Crystal & Symmetry & Theory & E_f [eV atom⁻¹] & observed \\
\hline
SrMgP3O2N5 & P2_1/c, No. 14 & r2SCAN meta-GGA & -1.56 & - \\
La2CoCrO6 & R-3, No. 148 & r²SCAN+U & -2.87 & - \\
TiSnO4 & Cm, No. 8 & r2SCAN meta-GGA & -2.56 & - \\
Tl3InF6 & Fm-3m & r2SCAN meta-GGA & -2.25 & - \\
MnCrVO4 & Imma, No. 74 & r²SCAN+U & -2.37 & - \\
La4Cu3MoO12 & P2_1/m, No. 11 & r2SCAN meta-GGA & -2.57 & - \\
Ti(IO3)4 & P-1 & r²SCAN+rVV10 & -0.84 & - \\
CdCl2-type cobalt chloride & - & r²SCAN+U+rVV10 & -1.06 & formation enthalpy = -74.1 kcal/mol (CdCl2 type, 298 K) \\
CaNi3(P2O7)2 & P2_1/c, No. 14 & r²SCAN+U & -2.36 & - \\
beryllium aluminum silicate & P6/mcc, No. 192 & r2SCAN meta-GGA & -3.08 & formation enthalpy = -9007 kJ/mol (beryl, 298 K) \\
lithium chloride & P6_3mc, No. 186 & r2SCAN meta-GGA & -2.07 & LiCl (Fm-3m): formation enthalpy = -408.6 kJ/mol (298 K) \\
YCu3(OH)6Cl3 & P-3m1, No. 164 & r2SCAN meta-GGA & -1.35 & - \\
Li2(OH)I & Pnma, No. 62 & r2SCAN meta-GGA & -1.56 & - \\
KNaLaNbO5 & P4/nmm, No. 129 & r2SCAN meta-GGA & -2.93 & - \\
AgPdF6 & P-1, No. 2 & r2SCAN meta-GGA & -1.42 & - \\
Sc6ReO12 & R-3, No. 148 & r2SCAN meta-GGA & -3.40 & - \\